Calculated properties

We ran transition-state theory on rev-vdW-DF2//r²SCAN+rVV10 (no better than guessing on published processes) on the initial uptake of (2,4-dimethylpentadienyl)(ethylcyclopentadienyl)ruthenium after the inhibitor aniline (100 Pa; a full layer wherever it stays) on bare Ru(0001) versus methylated amorphous SiO2 (a model of SiOCH), with 2.8 Si-CH3 and 1.4 OH per nm² (gas-phase precursor at a pressure of 10 Pa) (remark: this method missed its lab check on sticking probabilities; first steps on ideal surfaces, not a film's selectivity; one patch of a glass that a learned potential made; the limits are for a further step that takes 1 s or no time; the slab may have a lower form; this approach missed its lab check on selectivity; uptake on Ru(0001) may be too high; uptake on SiOCH is rough) and found that its lower bound on the orders of magnitude by which uptake is faster on Ru(0001) than on SiOCH at 150 °C is 11.8 and its log10(uptake rate on Ru(0001) / uptake rate on SiOCH) at 150 °C, upper limit is 13.2.